DFT results

RPBE//rev-vdW-DF2 predicts that the reaction Rh(EtCp)(chd)* → Rh(EtCp)* + chd* on Rh(211) precovered with 7.9 O per nm² (1.78 nm² cell, chd: 1,3-cyclohexadiene) (remark: the layer rearranges into a higher form than its reference, and a lower one may exist) has a transition-state energy relative to the gas-phase reactant of 1.72 eV.
RPBE//rev-vdW-DF2 gives the reaction Ru(C2H5)Cp(CO)2* → RuCp(CO)2* + C2H5* on Ru(10-11) a transition-state energy relative to the gas-phase reactant of -0.02 eV.
r2SCAN+rVV10//rev-vdW-DF2 gives N2H4(ad) → 2 NH2(ad) on Ir(111) (CO precoverage: 7.8 nm⁻²) (1.03 nm² cell) (remark: the same calculation in rev-vdW-DF2 missed its lab check on clean surfaces' barriers; the layer rearranges into a higher form than its reference, and a lower one may exist; any barrier to entering the layer is left out; the saddle is mainly another motion than the bond's breaking) a transition-state energy relative to the gas-phase reactant of -1.03 eV.
RPBE//rev-vdW-DF2 gives the reaction NH3* → NH2* + H* on Mo(321) precovered with 2.4 (Cp) per nm² (1.67 nm² cell) (remark: the layer has a lower arrangement that the search missed; any barrier to entering the layer is left out) a transition-state energy relative to the gas-phase reactant of 0.74 eV.